Computed values

L12 PtAu3 (space group Pm-3m, #221) / DFT-r2SCAN / incompressibility: 179 GPa
Cs2Ru8Ir4Al7Ge3Si2 (space group P4mm) / r2SCAN+rVV10 / shear modulus: 55 GPa / Young's modulus (Y): 133 GPa